PET-MAD-S 1.6 (machine-learned potential) predicts that tetragonal MgHg4Te5(100) surface [I-4m2, tetragonal] (9.2 Å film) has a specific surface energy of 0.23 J/m^2.

PBEsol gives the (100) surface of GeSiO4 [Pmn21] (5.6 Å film) an electron affinity χ of 5.28 eV.

LDA predicts that a substitutional arsenic impurity at the selenium site (next to 3 Sb) in a sheet of GeSb2Se4 (under +2.4% of biaxial strain in its plane, 6.25% As) (remark: doubtful) has a vacuum work function of 5.64 eV.

r2SCAN predicts that a neutral arsenic vacancy in trigonal Al2PAs [P3m1, trigonal] (under +1.2% of biaxial strain in the (0001) plane, 36-atom cell, from the pure elements) (remark: doubtful: it includes the strain energy of another functional's geometry) has a ΔE_f of 4.80 eV.

r2SCAN predicts that neutral beryllium on the gallium site in hexagonal Be3Ga [P-6m2, hexagonal] (48-atom cell) has an electronic density of states near the Fermi level (within about 0.4 eV) of 0.210 states/eV per atom.

r2SCAN predicts that tetragonal ThRh2Si2 [I4/mmm, tetragonal] has a cell volume per atom of 17.0 Å3/atom.

r2SCAN predicts that hexagonal ScHf5(10-10) surface [P-62m, hexagonal] (4.8 Å film) has an electronic density of states near the Fermi level (within about 0.2 eV) of 1.230 states/eV per atom.

PBE gives a neutral tungsten vacancy in 2H-WSe2 (24-atom cell) (remark: doubtful: the moment doesn't fit the electron count, so bands are partly filled on this k-mesh) a total magnetic moment per cell of 0.726 μ_B and a highest spin moment of any atom of 0.129 μ_B.

rev-vdW-DF2 gives an atomically thin sheet of rhombohedral ReAg2Cl6 [R-3, rhombohedral] (1 layer) an average nearest-neighbor distance ⟨d_NN⟩ of 2.441 angstrom, a z_max − z_min of the atomic positions of 2.768 angstrom and an a-axis lattice constant of 6.623 angstrom.

PBE0@PBE predicts that the (100) surface plane of argutite (GeO2) (11.1 Å film) has a valence band maximum below the vacuum level of 10.12 eV.

r2SCAN gives Cd substituting for Ga in Sc2GaN3 [P-3m1] (1 in 4) (remark: doubtful: it includes the strain energy of another functional's geometry) a substitution energy of 2.96 eV.

TPSS gives a substitutional iron impurity at the aluminum site in trigonal AlBN2 [P3m1, trigonal] (under -1.6% of biaxial strain in the (0001) plane, 1 in 9) a total magnetic moment per cell of 5 μ_B and a highest spin moment of any atom of 3.485 μ_B.

PET-MAD-S 1.6+D3(BJ) (machine-learned potential) gives Zn2SeTe [P3m1] (remark: without LO-TO splitting) an ω_max(Γ) of 214 cm-1.

r2SCAN+SOC gives orthorhombic VWN2(100) surface [Imm2, orthorhombic] (7.0 Å film) (remark: doubtful: it includes the strain energy of another functional's geometry) a specific surface energy of 2.83 J/m^2.

r2SCAN predicts that monoclinic Nb2AsP(010) surface [Pc, monoclinic] (9.6 Å film) has an electron affinity χ of 3.90 eV.

PBEsol gives Ga2Al3As5 [Cm] (remark: doubtful: it relaxed to a cell whose proportions differ from the given one's by over 8%) a lowest ω_opt(Γ) (< 0 if imaginary) of 42.29 cm-1.